First-principles data

formula, symmetry, functional, result
RuO2, "Pa-3, No. 205", RPBE, shear modulus (isotropic average) 142 GPa; Young's modulus (isotropic average) 361 GPa; ν (polycrystalline) 0.268; c11 434 GPa; c12 172 GPa; c13 172 GPa
CrVO4-type InVO4, -, revPBE, formation energy from the elements -1.94 eV atom⁻¹